Computed values

[GGA-PBE] BaAl2Si2 in Pnma, #62, (001) plane strained biaxially by -2.25%: longest center-to-vertex distance in the Si coordination polyhedron = 2.565 Å
[GGA-PBEsol] Sn2GeSi3N8 in Pm, #6, (001) plane strained biaxially by -0.5%: longest center-to-vertex distance in the Si coordination polyhedron = 1.788 Å
[GGA-PBEsol] Ti3MoSi4 in Pmmm, #47, (010) plane strained biaxially by -2.25%: longest center-to-vertex distance in the Si coordination polyhedron = 2.889 Å, ε⊥ (normal to the (010) plane) = 2.914 %
[GGA-PBE] FeB-type TiSi, (001) plane strained biaxially by -2.25%: longest center-to-vertex distance in the Si coordination polyhedron = 2.749 Å, ε⊥ (normal to the (001) plane) = 1.174 %
[GGA-PBE] SnSi2O6 in C2, #5, uniaxial strain ε = -0.5% along [100]: longest center-to-vertex distance in the Si coordination polyhedron = 1.641 Å, avg. transverse strain εT = 0.128 %
[GGA-PBEsol] ZrSiO4 in Cmmm, #65, at a pressure of 6 GPa: longest center-to-vertex distance in the Si coordination polyhedron = 1.872 Å, (V − V0)/V0 = -2.297 %
[GGA-PBEsol] SiCO4 in P2, +4.5% biaxial strain in the (001) plane: longest center-to-vertex distance in the Si coordination polyhedron = 1.655 Å, ε⊥ (normal to the (001) plane) = -2.342 %
[GGA-PBEsol] HfTi3Si2Ge2 in Pm, #6, at a pressure of 3 GPa: longest center-to-vertex distance in the Si coordination polyhedron = 2.896 Å, (V − V0)/V0 = -1.939 %
[GGA-PBEsol] ZrTi3Si4 in Pm, #6, (100) plane strained biaxially by +2%: longest center-to-vertex distance in the Si coordination polyhedron = 2.890 Å, ε⊥ (normal to the (100) plane) = -1.155 %
[GGA-PBE] BaCaSi4 in P2/m, #10, uniaxial strain ε = +1% along [010]: longest center-to-vertex distance in the Si coordination polyhedron = 2.478 Å, avg. transverse strain εT = -0.319 %
[GGA-PBEsol] TiPdSi2 in Pmc21, #26, (001) plane strained biaxially by +3%: longest center-to-vertex distance in the Si coordination polyhedron = 2.811 Å, ε⊥ (normal to the (001) plane) = -3.908 %
[r²SCAN] Ge3Si3N8 in Cc, #9, at a pressure of 5 GPa: longest center-to-vertex distance in the Si coordination polyhedron = 1.752 Å, (V − V0)/V0 = -2.262 %
[GGA-PBEsol] Ti2TaNbSi8 in Cm, +0.5% uniaxial strain along [001]: longest center-to-vertex distance in the Si coordination polyhedron = 2.782 Å, avg. transverse strain εT = -0.105 %
[GGA-PBE] Co2Ni2GeSi3 in Pm, +1.6% biaxial strain in the (001) plane: longest center-to-vertex distance in the Si coordination polyhedron = 2.734 Å, ε⊥ (normal to the (001) plane) = -1.484 %
[GGA-PBE] Sn3GeSi2N8 in Pm, #6, (001) plane strained biaxially by -2%: longest center-to-vertex distance in the Si coordination polyhedron = 1.816 Å, ε⊥ (normal to the (001) plane) = 1.506 %
[GGA-PBEsol] ZrPtSi in Pnma, #62: longest center-to-vertex distance in the Si coordination polyhedron = 2.826 Å